Simulation summary

dried amorphous SiO2 surface exposing strained Si sites (free OH density 1.4 nm⁻²), reaction B2H6 → B2H5* + H* (in which further bonds part too, opening one of the surface's Si-O bonds), slab cell with a surface area of 1.45 nm² by r2SCAN+rVV10 (remark: not checked against measurements; one patch of a glass that a learned potential made; other bonds change too; the slab has a lower form) -> ΔE_rxn (separated reactants → adsorbed products) -1.64 eV
non-crystalline InGaZnO4 formed by cooling at 270 kelvin per picosecond, Zn atom (neighbours O at 1.79, 1.84 and 2.07 Å; nearest metal In at 2.94 Å; 2.11 Å from the defect) at an O vacancy (charge +2; the missing O was bonded to 1 In, 1 Ga and 1 Zn; nearest metals Zn at 2.1 Å, In at 2.5 Å, Ga at 3.0 Å, Ga at 3.1 Å and Ga at 3.5 Å) by r2SCAN ΔSCF (remark: not checked against measurements; a learned potential made the glass; without the cell's charged background, about 0.2 eV higher per unit of positive charge) -> Zn 2p chemical shift in binding energy, referenced to the average of all Zn sites in the defect-free film 0.91 eV